Task: estimate the HSEsol result for the (11-20) surface of BGaInP3 in P3m1 (7.5 Å film).
Answer: calculated min. direct gap 1.688 eV

Q: What does DFT (LDA) give for the (11-20) surface of CInZr2 MAX phase in P63/mmc (5.0 Å film)?
A: The E_vac − EF is 3.85 eV.

Task: estimate the MEAM (force field) result for LiMg7 in Im-3m.
Answer: ν_VRH 0.278

Task: estimate the SevenNet-l3i5 (machine-learned potential) result for O6Ti3Y in R3.
Answer: atomic volume 11.6 Å³/atom

Q: What does PET-OMat-S (machine-learned potential) give for Ga2GeLi2Si in P-4m2?
A: The bulk elastic modulus is 61 GPa.

Task: estimate the LAK result for CrMoN4W2 in P-3m1 (remark: doubtful).
Answer: N(E) within ~0.4 eV of EF 0.443 states/eV per atom

Q: What does DFT-PBEsol give for NiTe4V in P21/m?
A: The ΔEf is -0.28 eV per atom.

Q: What does DFT-r2SCAN give for a (110) thin film of aluminum nitride (about 11 Å thick, with B for the outermost Al)?
A: The ionization potential (IP) is 6.71 eV.

Task: estimate the SCAN result for molybdenum.
Answer: N(E) within ~0.2 eV of EF 0.549 states/eV per atom and mean Fermi speed 8.534 10⁵ m/s

Task: estimate the DFT-PBE result for GeO4Sn in Cmmm.
Answer: atomic volume 11.1 Å³/atom

Task: estimate the DFT-r2SCAN result for AlGaN2 in P3m1 (remark: doubtful: it includes the strain energy of another functional's geometry).
Answer: ΔEf -1.10 eV per atom

Task: estimate the PET-MAD-S 1.6 (machine-learned potential) result for Zn substituting for Si in CaGeSi in Cm (1 in 12).
Answer: energy of substitution 0.75 eV

Q: What does EAM (force field) give for PtNiCu2 in C2/m (remark: without LO-TO splitting)?
A: The ω_max(Γ) is 285 cm⁻¹.

Q: What does DFT-PBE give for the (10-10) surface of C2HfZr in R-3m (3.8 Å film)?
A: The conduction band minimum below the vacuum level is 2.93 eV.

Task: estimate the DFT-PBE result for the (001) surface of Ta2VC3 in Immm (9.3 Å film).
Answer: average distance from each atom to its closest neighbor 2.123 Å, distance between the top and bottom atomic planes of the slab 7.733 Å and smallest interatomic separation 2.077 Å

Q: What does DFT-PBEsol give for Br substituting for Se (site 2 of 6) in a sheet of Zr3HfSe8 (1 in 24) (remark: doubtful)?
A: The energy of substitution is 0.20 eV.

Q: What does PBE+D3 give for the (010) surface of GeSi2N4 in P21/m (4.4 Å film) (remark: doubtful: it includes the strain energy of another functional's geometry)?
A: The specific surface energy is 2.72 J m⁻².

Q: What does DFT-PBE give for Se2SnZn in R3m?
A: The calculated energy band gap is 0.49 eV.

Q: What does DFT-PBE give for AlCoNbRu in P4mm (remark: doubtful: it includes the strain energy of another functional's geometry)?
A: The ΔEf is -0.37 eV per atom.

Q: What does PBE+D3(BJ) give for a two-dimensional crystal of I2MgO2Sn in Pmm2 (2 layers)?
A: The calculated energy band gap is 0.00 eV.

Task: estimate the DFT-PBE result for N replacing S (N_{S}) (site 1 of 5) in Hf2S5Se3Sn2 in P1 (1 in 10) (remark: doubtful: it includes the strain energy of another functional's geometry).
Answer: energy of substitution 1.42 eV

Q: What does SCAN give for the (11-20) surface of Al2O3 in R3m (4.5 Å film)?
A: The ionization potential (IP) is 6.67 eV.

Q: What does DFT-PBEsol give for the (010) surface of Pb4Se5Sn in R-3m (8.6 Å film)?
A: The ionization potential (IP) is 4.54 eV.

Task: estimate the PW91 result for the (100) surface of C3NbTa2 in C2/m (6.7 Å film) (remark: doubtful: it includes the strain energy of another functional's geometry).
Answer: specific surface energy 1.59 J m⁻²

Task: estimate the WC result for the (11-20) surface of Cu6Zn in R-3m (5.1 Å film).
Answer: E_vac − EF 4.26 eV

Q: What does GFN1-xTB (tight binding) give for Cl replacing S (Cl_{S}) in Pt3SSe5 in P3m1 (1 in 4)?
A: The N(E) within ~0.4 eV of EF is 0.357 states/eV per atom.

Q: What does r2SCAN+D3(BJ) give for a two-dimensional crystal of antimony tribromide in R-3 (3 layers)?
A: The ionization potential (IP) is 6.91 eV.

Task: estimate the DFT-PBE result for the (110) surface of CdO in Fm-3m (11.8 Å film) (remark: doubtful).
Answer: N(E) within ~0.2 eV of EF 0.128 states/eV per atom

Q: What does HSE06@PBE give for N replacing O (N_{O}) (next to 2 Ge and 1 Si) in GeO4Si in Cmmm (1 in 16) (remark: doubtful)?
A: The calculated largest energy gap near the Fermi level is 2.514 eV.

Task: estimate the DFT-PBEsol result for AlN4Sc3 in R-3m (remark: doubtful: the gap is so narrow that the bands may be crossed or inverted).
Answer: calculated energy band gap 0.12 eV

When bulk GaInO3 (β-Ga2O3 type, C2/m) is measured, the band gap is 3.3 eV (approximate).
Task: estimate the HSE06@PBE result for the (10-10) surface of hexagonal GaInO3 (11.5 Å film).
Answer: calculated min. direct gap 2.663 eV

Task: estimate the DFT (LDA) result for I replacing Te (I_{Te}) (site 4 of 4) in MoSTe in P3m1 (25% I).
Answer: N(E) within ~0.4 eV of EF 0.250 states/eV per atom